Calculated properties

Compound	Symmetry	System	Functional	Remark	Result
monoclinic Sc$_{2}$OsSi$_{2}$	C2/m	-	DFT (r2SCAN)	-	modulus of rigidity 80 GPa; Young's modulus 201 GPa
orthorhombic UReB$_{4}$	Cmmm	-	r2SCAN, with faces that PET-OMat relaxed and DFT didn't	-	E$_{form}$ (5 nm NP, MLFF-only slab relaxation) -0.382 eV atom⁻¹
PtGaSe	P213	-	r2SCAN+rVV10	-	enthalpy of formation -0.46 eV atom⁻¹
monoclinic SrCaMgTeO$_{6}$	Pc	ion: O, by: vacancy, directions: 1	a learned potential (on structures that it relaxed and DFT didn't)	-	E$_{m}$(V_O) along the lowest-barrier path (MLIP) 1.74 eV
Cs17Pr18CuS36	Amm2	-	HSEsol	-	enthalpy of formation -1.98 eV atom⁻¹
orthorhombic PtSbAs	Pnma	(011) surface plane	DFT (LDA)	-	WF 5.06 eV
monoclinic La$_{2}$ScZrSnSiN	C2/m	-	DFT (r2SCAN)	the magnetic order is undecided	magnetic moment 0.20 μB per atom
OsPtAg	R-3m	-	DFT (r2SCAN)	-	magnetic moment 0.00 μB per atom
rhombohedral RhTi$_{3}$Se$_{6}$	R$\bar{3}$	-	DFT (r2SCAN)	-	cell volume per atom 20.3 A^3/atom
tetragonal Nb$_{4}$MoC$_{5}$	I4/m	-	DFT (r2SCAN)	-	enthalpy of formation -0.48 eV atom⁻¹
scheelite-type PbMoO$_{4}$	-	(112) surface plane	DFT (r2SCAN)	-	surface energy σ 0.34 J m-2
hexagonal BaLaMg$_{4}$Cu$_{18}$	P$\bar{6}$m2	-	DFT (r2SCAN)	-	density ρ 7.02 g/cc; E$_{hull}$ (compound itself excluded from the hull) 23 meV atom⁻¹; cohesive energy 3.54 eV atom⁻¹; electronic density of states at the Fermi level N(E$_{F}$) 0.47 per eV per atom
monoclinic CaMnSiO$_{5}$	C2/c	-	B3LYP	-	cell volume per atom 11.1 A^3/atom
monoclinic BaAl$_{2}$HfO$_{6}$	C2	-	hybrid DFT (HSE06)	-	calculated band-gap energy 6.18 eV
trigonal Ag$_{13}$In$_{7}$Ga$_{7}$IO$_{28}$	P3	-	r2SCANh	-	magnetic moment 0.00 μB per atom
orthorhombic LiGaSe$_{2}$	Pmc2$_{1}$	(130) surface plane	r2SCAN+rVV10	-	surface energy σ 0.45 J m-2